Computed values

| Compound | System | Functional | Remark | Intensity-weighted average harmonic wavenumber [cm^-1] |
|---|---|---|---|---|
| α-cristobalite SiO2(101) with 4.9 single silanols per nm² | band of the skeletal bend at C bonded to three C and Hf (mixed with the C-C stretch of CH3 bonded to C; the higher in wavenumber of 2 such; 2 modes per cell) at the reacting site after the step O-H* + Hf(MeCp)2Me(OMe) → O-Hf(MeCp)Me(OMe)* + MeCpH, 1.6 nm² cell | GGA-PBEsol | such values missed their lab check in r2SCAN+rVV10; the product may have lower forms | 626 |